A Mo dopant on a Zr site (Mo_Zr) in monoclinic O₂Zr (q = +2) was studied in r²SCAN (remark: such values missed their lab check), where its initial-state ΔBE(O 1s) vs. defect-free crystal (single atom at r = 1.8 Å from defect center) equals 1.87 eV, its initial-state ΔBE(O 1s) vs. defect-free crystal (single atom at r = 1.9 Å from defect center) equals 1.42 eV, its initial-state O 1s core-level shift (CLS, binding-energy scale) from the perfect lattice for one atom in the shell 2.0 Å from the defect center, ranked 3rd of the shell's 3 site classes by decreasing value equals 0.91 eV, its oxygen 1s initial-state chemical shift in binding energy, referenced to the perfect lattice, for the atom with the 2nd highest value among 3 distinct kinds lying 2.0 Å from the centre of the defect equals 1.08 eV, its initial-state O 1s core-level binding-energy shift relative to the perfect crystal (single atom 2.0 Å from the defect center, highest value among 3 inequivalent sites at that distance) equals 1.19 eV and its initial-state ΔBE(O 1s) vs. defect-free crystal (single atom at r = 2.2 Å from defect center) equals 0.66 eV.